First-principles data

formula & space group & method & excess of the least direct gap over the band gap by DD-r2SCANH [eV] \\
\hline
C3In2N6 & R-3c & DD-r2SCANH with spin-orbit coupling & 0.00 \\
Hg3ZnS4 & I-42m & DD-r2SCANH with spin-orbit coupling & 0.00 \\
CuInSSe & I2_12_12_1 & DD-r2SCANH with spin-orbit coupling & 0.00 \\
Ag2BGaS4 & I-4 & DD-r2SCANH with spin-orbit coupling & 0.14 \\
Au3Sb4Y3 & I-43d & DD-r2SCANH with spin-orbit coupling & 0.11 \\
CuPdRbS5 & P2_1/m & DD-r2SCANH with spin-orbit coupling & 0.05 \\
N6ScY5 & C2/m & DD-r2SCANH with spin-orbit coupling & 0.45 \\
KLiSe & P4/nmm & DD-r2SCANH with spin-orbit coupling & 0.02 \\
KNaO7S2 & P-1 & DD-r2SCANH & 0.06 \\
Ag2GeHgS4 & I-42m & DD-r2SCANH with spin-orbit coupling & 0.00 \\
chalcopyrite AlCuTe2 & - & DD-r2SCANH with spin-orbit coupling & 0.03 \\
IMoS & F-43m & DD-r2SCANH with spin-orbit coupling & 0.16 \\